First-principles data

1. ordered Ge₀.₃Si₀.₇ (R3m), at 6 GPa: PBE change in cell volume -6.267 %
2. BaPbO₂ (P4/mmm): MACE-MPA-0 (machine-learned potential) stiffness matrix element C44 33.53 GPa